Crystal	Symmetry	Method	Result
tetragonal iridium tin silicide Ir2SnSi2	#139	DFT-r2SCAN	EFG tensor eigenvalue Vzz for Ir -17.0 ×10²¹ V/m²; quadrupole asymmetry parameter for iridium 0.00; magnitude of CQ(Ir) 336 MHz; position of the highest-frequency peak in the iridium NQR spectrum 168 MHz
monoclinic rubidium silver mercury bromide RbAgHgBr5	#15	r2SCAN+rVV10	EFG tensor eigenvalue Vzz for Hg 21.0 ×10²¹ V/m²; quadrupole asymmetry parameter for mercury 0.21; magnitude of CQ(Hg) 196 MHz; position of the highest-frequency peak in the mercury NQR spectrum 98.9 MHz
orthorhombic Ti6Mn5Au intermetallic	#71	DFT-r2SCAN	EFG tensor eigenvalue Vzz for Au 1.59 ×10²¹ V/m²; quadrupole asymmetry parameter for gold 0.18; magnitude of CQ(Au) 21.0 MHz; position of the highest-frequency peak in the gold NQR spectrum 10.5 MHz
Ba3Pt7Au2	R-3m	DFT-r2SCAN	EFG tensor eigenvalue Vzz for Au -28.2 ×10²¹ V/m²; quadrupole asymmetry parameter for gold 0.00; magnitude of CQ(Au) 373 MHz; position of the highest-frequency peak in the gold NQR spectrum 186 MHz
tetragonal Li2LaNpO2Se2	#99	DFT-r2SCAN	EFG tensor eigenvalue Vzz for Li 0.031 ×10²¹ V/m²; quadrupole asymmetry parameter for lithium 0.97; magnitude of CQ(Li) 0.030 MHz; position of the highest-frequency peak in the lithium NQR spectrum 0.017 MHz; EFG tensor eigenvalue Vzz for La 8.19 ×10²¹ V/m²; quadrupole asymmetry parameter for lanthanum 0.00
C20H15AuN2Sn	C2/c	r2SCAN+rVV10	EFG tensor eigenvalue Vzz for Au -92.1 ×10²¹ V/m²; quadrupole asymmetry parameter for gold 0.13
La6Ag5Au	Cmmm	DFT-r2SCAN	EFG tensor eigenvalue Vzz for Au 1.47 ×10²¹ V/m²; quadrupole asymmetry parameter for gold 0.27; magnitude of CQ(Au) 19.5 MHz; position of the highest-frequency peak in the gold NQR spectrum 9.85 MHz
orthorhombic cesium sodium mercury chloride Cs2NaHgCl5	#36	r2SCAN+rVV10	EFG tensor eigenvalue Vzz for Hg -24.9 ×10²¹ V/m²; quadrupole asymmetry parameter for mercury 0.61
HfIrPt	Cmcm	DFT-r2SCAN	EFG tensor eigenvalue Vzz for Hf 6.81 ×10²¹ V/m²; quadrupole asymmetry parameter for hafnium 0.68; magnitude of CQ(Hf) 555 MHz; position of the highest-frequency peak in the hafnium NQR spectrum 113 MHz; EFG tensor eigenvalue Vzz for Ir -13.7 ×10²¹ V/m²; quadrupole asymmetry parameter for iridium 0.23
tetragonal Hf2VPt intermetallic	#123	DFT-r2SCAN	EFG tensor eigenvalue Vzz for Pt -31.2 ×10²¹ V/m²; quadrupole asymmetry parameter for platinum 0.00
tetragonal Ti2PtGa intermetallic	#123	DFT-r2SCAN	EFG tensor eigenvalue Vzz for Pt -25.1 ×10²¹ V/m²; quadrupole asymmetry parameter for platinum 0.00
tetragonal CaRuIrGa2 intermetallic	#129	DFT-r2SCAN	EFG tensor eigenvalue Vzz for Ru 1.31 ×10²¹ V/m²
hexagonal scandium osmium telluride Sc6OsTe2	#189	DFT-r2SCAN	EFG tensor eigenvalue Vzz for Os 27.3 ×10²¹ V/m²; quadrupole asymmetry parameter for osmium 0.00; magnitude of CQ(Os) 568 MHz; position of the highest-frequency peak in the osmium NQR spectrum 284 MHz
tetragonal TaPt9Ga2 intermetallic	#123	DFT-r2SCAN	EFG tensor eigenvalue Vzz for Ta 0.25 ×10²¹ V/m²; magnitude of CQ(Ta) 19.2 MHz; position of the highest-frequency peak in the tantalum NQR spectrum 4.11 MHz
tetragonal ZrFePt2 intermetallic	#123	DFT-r2SCAN	EFG tensor eigenvalue Vzz for Pt -4.99 ×10²¹ V/m²; quadrupole asymmetry parameter for platinum 0.93
Y6IrSb2	P-62m	r2SCAN+rVV10	EFG tensor eigenvalue Vzz for Ir 22.3 ×10²¹ V/m²; quadrupole asymmetry parameter for iridium 0.00; magnitude of CQ(Ir) 440 MHz; position of the highest-frequency peak in the iridium NQR spectrum 220 MHz